Calculated properties

r2SCAN+U gives a neutral Ba vacancy in Ba2FeWO6 in Immm (Ba-rich) an energy of formation of 5.92 eV.
r2SCAN+U gives a neutral Ca vacancy in CaMoO3 in Pnma (Ca-rich) an energy of formation of 5.57 eV.
r2SCAN gives a neutral Ga vacancy in BaPt2Ga2 in P21/c (site 4e at 0.44 0.65 0.19, Ga-rich) an energy of formation of 2.08 eV.
r2SCAN predicts that a neutral germanium vacancy (VGe) in hexagonal Ni2Ge in P63/mmc, no. 194 (Ge-rich limit) (remark: Another defect let the crystal relax to a form that is 8 meV per atom lower, so the crystal may be unstable, though in a metal so small a gain may come from the sampling of k-points) has an energy of formation of 0.41 eV.
r2SCAN predicts that a neutral oxygen vacancy (VO) in monoclinic La2AuP2O in C2/m, no. 12 (O-rich limit) has an energy of formation of 6.19 eV.
r2SCAN predicts that a neutral platinum vacancy (VPt) in monoclinic Pt6Si5 in P21/m, no. 11 (2e (0.01, 0.25, 0.28), Pt-rich environment) has an energy of formation of 1.44 eV.
r2SCAN gives a neutral tin vacancy (VSn) in fluorite-type PtSn2 in Fm-3m, no. 225 (Sn-rich limit) an energy of formation of 0.35 eV.
r2SCAN gives a neutral tungsten vacancy (VW) in rhombohedral Y6WO12 in R-3, no. 148 (W-rich limit) an energy of formation of 15.97 eV.